First-principles data

two-atom system of uncharged Zn and Ge in free space, lowest electronic state found, spin-unrestricted by scalar-relativistic r²SCAN -> 2M_S at R = 0.25 Å 0.00, 2M_S at R = 0.3 Å 0.00, 2M_S at R = 0.35 Å 2, 2M_S at R = 0.4 Å 2, 2M_S at R = 0.45 Å 2, 2M_S at R = 0.5 Å 0.00
two-atom system of uncharged C and Te in free space, lowest electronic state found, spin-unrestricted by scalar-relativistic r²SCAN -> 2M_S at R = 0.15 Å 2, 2M_S at R = 0.2 Å 2, 2M_S at R = 0.25 Å 2, 2M_S at R = 0.3 Å 2, 2M_S at R = 0.35 Å 2, 2M_S at R = 0.4 Å 2
two-atom system of uncharged O and Fe in free space, lowest electronic state found, spin-unrestricted by scalar-relativistic r²SCAN -> 2M_S at R = 0.125 Å 2, 2M_S at R = 0.15 Å 2, 2M_S at R = 0.2 Å 2, 2M_S at R = 0.25 Å 2, 2M_S at R = 0.3 Å 2, 2M_S at R = 0.35 Å 2
two-atom system of uncharged Tc and W in free space, lowest electronic state found, spin-unrestricted by scalar-relativistic MP2 (remark: unlike r2SCAN's) -> 2M_S at R = 2 Å 5
two-atom system of uncharged Ca and V in free space, lowest electronic state found, spin-unrestricted by scalar-relativistic r²SCAN -> 2M_S at R = 0.5 Å 1, 2M_S at R = 0.6 Å 1, 2M_S at R = 0.7 Å 1, 2M_S at R = 0.8 Å 1, 2M_S at R = 0.9 Å 1, 2M_S at R = 1 Å 3
an isolated pair of neutral F and Y atoms, lowest electronic state found, spin-unrestricted by scalar-relativistic MP2 (remark: unlike r2SCAN's) -> 2M_S at R = 0.7 Å 2, 2M_S at R = 1 Å 0.00
two-atom system of uncharged Se and Sr in free space, lowest electronic state found, spin-unrestricted by scalar-relativistic r²SCAN -> 2M_S at R = 0.8 Å 2, 2M_S at R = 0.9 Å 2, 2M_S at R = 1 Å 2, 2M_S at R = 1.1 Å 2, 2M_S at R = 1.2 Å 2, 2M_S at R = 1.3 Å 2
two-atom system of uncharged Zn and Sr in free space, lowest electronic state found, spin-unrestricted by scalar-relativistic r²SCAN -> 2M_S at R = 0.25 Å 2, 2M_S at R = 0.3 Å 0.00, 2M_S at R = 0.35 Å 0.00, 2M_S at R = 0.4 Å 0.00, 2M_S at R = 0.45 Å 0.00, 2M_S at R = 0.5 Å 0.00
two-atom system of uncharged Tc and Os in free space, lowest electronic state found, spin-unrestricted by scalar-relativistic r²SCAN -> 2M_S at R = 1 Å 3, 2M_S at R = 1.1 Å 3, 2M_S at R = 1.2 Å 3, 2M_S at R = 1.3 Å 3, 2M_S at R = 1.4 Å 3, 2M_S at R = 1.5 Å 3
an isolated pair of neutral F and Fe atoms, lowest electronic state found, spin-unrestricted by scalar-relativistic LDA (remark: unlike r2SCAN's) -> 2M_S at R = 0.4 Å 1
two-atom system of uncharged Li and W in free space, lowest electronic state found, spin-unrestricted by scalar-relativistic r²SCAN -> 2M_S at R = 0.125 Å 3, 2M_S at R = 0.15 Å 3, 2M_S at R = 0.2 Å 3, 2M_S at R = 0.25 Å 3, 2M_S at R = 0.3 Å 3, 2M_S at R = 0.35 Å 3
two-atom system of uncharged K and Lu in free space, lowest electronic state found, spin-unrestricted by scalar-relativistic r²SCAN -> 2M_S at R = 1.8 Å 2, 2M_S at R = 2 Å 2, 2M_S at R = 2.2 Å 2, 2M_S at R = 2.4 Å 2, 2M_S at R = 2.6 Å 2, 2M_S at R = 2.8 Å 2
an isolated pair of neutral Xe and Cs atoms, lowest electronic state found, spin-unrestricted by scalar-relativistic r²SCAN -> 2M_S at R = 0.8 Å 5, 2M_S at R = 1 Å 3, 2M_S at R = 1.1 Å 3, 2M_S at R = 1.2 Å 1, 2M_S at R = 1.3 Å 3, 2M_S at R = 1.4 Å 3
two-atom system of uncharged V and Zr in free space, lowest electronic state found, spin-unrestricted by scalar-relativistic CCSD(T) (remark: unlike r2SCAN's) -> 2M_S at R = 1.6 Å 3
two-atom system of uncharged Li and In in free space, lowest electronic state found, spin-unrestricted by scalar-relativistic r²SCAN -> 2M_S at R = 2.4 Å 2
two-atom system of uncharged Zn and Pd in free space, lowest electronic state found, spin-unrestricted by scalar-relativistic LDA (remark: unlike r2SCAN's) -> 2M_S at R = 0.3 Å 2